RPBE//rev-vdW-DF2 gives RhF adsorbed on Rh(111) precovered with 23.8 B per nm² (1.01 nm² cell) (remark: the same calculation in rev-vdW-DF2 missed its lab check on clean surfaces; the surface itself rearranges; a bond is so stretched that an adsorbate may be little more than its pieces; the layer rearranges into a lower form than its reference; the layer has a lower arrangement that the search missed) a ΔE_f (vs. Rh(s), HF(g), H2(g)) of -0.75 eV and a change in adsorption energy relative to the clean surface (positive = weaker binding) of -1.76 eV.
r2SCAN+rVV10//rev-vdW-DF2 predicts that Al(CH3)F adsorbed on W(110) (remark: the same calculation in rev-vdW-DF2 missed its lab check; some starts fell apart, so it may be short-lived) has an E_f (vs. Al(s), CH4(g), HF(g), H2(g)) of -2.40 eV.
HSE06 hybrid DFT gives self-trapped holes (a peroxide at charge +2) in amorphous In-Ga oxide (In:Ga = 1:2) (on atoms within a few Å of an O site at the top of the valence band, originally bonded to Ga at 1.81 Å, Ga at 1.86 Å, Fermi level at the conduction band minimum, against the perfect film) (remark: a learned potential made the glass; not checked against measurements, and a related check on crystals missed; a single hole may be bound too weakly; one site in one model) a formation energy in charge state +1 of 2.08 eV.
RPBE//rev-vdW-DF2 predicts that the CCN/Ir(211) adsorption system (remark: the same calculation in rev-vdW-DF2 missed its lab check) has a formation energy w.r.t. CH4(g) + NH3(g) + H2(g) of 4.38 eV.
HSE06 hybrid DFT gives interstitial F in a non-crystalline In-Ga-Zn mixed oxide (In:Ga:Zn = 4:1:1 by moles of metal) (mean over 5 sites with 2 In around the defect's anion, Fermi level at the conduction band minimum, against ½F2) (remark: a learned potential made the glass; not checked against measurements) a formation energy in charge state -1 of -3.04 eV.
rev-vdW-DF2 gives adsorbed SiF2I on Co/Si-terminated CoSi(100) (remark: this method missed its lab check) a formation energy relative to HF(g), SiH4(g), HI(g) and H2(g) of -4.98 eV.
rev-vdW-DF2 predicts that SiClI2 on a tetragonal MoSi2(110) surface terminated by both Mo and Si atoms (remark: this method missed its lab check) has a formation energy relative to HCl(g), SiH4(g), HI(g) and H2(g) of -4.94 eV.
HSE06 hybrid DFT predicts that F on O's site in amorphous In-Ga-Zn oxide (In:Ga:Zn = 1:3:6) (at an O site originally bonded to Ga at 1.82 Å, Ga at 1.90 Å, Zn at 2.02 Å, Fermi level at the conduction band minimum, against ½F2 and ½O2) (remark: a learned potential made the glass; not checked against measurements; one site in one model) has a formation energy in charge state +1 of -0.78 eV.
r2SCAN+rVV10//rev-vdW-DF2 predicts that CH2C/RuSi(110) (CsCl-type, Ru/Si-terminated) (remark: the same calculation in rev-vdW-DF2 missed its lab check) has a formation energy relative to CH4(g) and H2(g) of 2.41 eV.
optB88-vdW//rev-vdW-DF2 gives adsorbed SiHI on Si–Ti-terminated C54-TiSi2(131) (lattice constants ordered a < b < c) (remark: the same calculation in rev-vdW-DF2 missed its lab check) a formation energy w.r.t. SiH4(g) + HI(g) + H2(g) of -2.50 eV.
r2SCAN meta-GGA gives fluorine substituting for oxygen in amorphous indium gallium zinc oxide (In:Ga:Zn = 10:1:1) (at an O site originally bonded to Ga at 1.87 Å, In at 2.19 Å, In at 2.31 Å, Fermi level at the conduction band minimum, against ½F2 and ½O2) (remark: a learned potential made the glass; not checked against measurements; one site in one model) a formation energy in charge state +1 of -1.48 eV.
optB88-vdW//rev-vdW-DF2 gives Ru(CH3NC(CH3)NCH2)(Me-amd)(CO)2 adsorbed on Ru(0001) (Me-amd: N,N'-dimethylacetamidinate) (remark: the same calculation in rev-vdW-DF2 missed its lab check; some starts fell apart, so it may be short-lived) a formation energy relative to Ru(s), CH4(g), NH3(g), H2O(g) and H2(g) of 8.22 eV.
optB88-vdW//rev-vdW-DF2 gives adsorbed OH on Al/Sc-terminated Al3Sc(111) (remark: the same calculation in rev-vdW-DF2 missed its lab check) a formation energy relative to H2O(g) and H2(g) of -1.59 eV.
RPBE//rev-vdW-DF2 gives Ni(tmeda)Cl adsorbed on Ni-terminated δ-Ni2Si(100) (axes b < a < c) (tmeda: tetramethylethylenediamine) (remark: the same calculation in rev-vdW-DF2 missed its lab check; some starts fell apart, so it may be short-lived) a formation energy relative to Ni(s), CH4(g), NH3(g), HCl(g) and H2(g) of 5.90 eV.
HSE06 (relaxed in HSE06) gives O interstitial in low-density amorphous InGaZnO4 (4.75 g/cm³) (at a site where it rests at charge 0 as a peroxide ion, with O bonded to Ga at 1.91 Å, Zn at 2.03 Å, and O bonded to Ga at 1.89 Å, Zn at 2.20 Å, Fermi level at the conduction band minimum, against ½O2) (remark: a learned potential made the glass; not checked against measurements, and a related check on crystals missed; one site in one model; a lower form of another sort isn't counted) a formation energy in charge state -1 of 0.44 eV.
DD-PBE0 gives self-trapped holes (a peroxide at charge +2) in amorphous In-Ga-Zn oxide (In:Ga:Zn = 1:3:2) (on atoms within a few Å of an O site at the top of the valence band, originally bonded to Ga at 1.91 Å, Zn at 1.94 Å, In at 2.02 Å, Fermi level at the conduction band minimum, against the perfect film) (remark: a learned potential made the glass; not checked against measurements, and a related check on crystals missed; one site in one model) a formation energy in charge state +2 of 5.66 eV.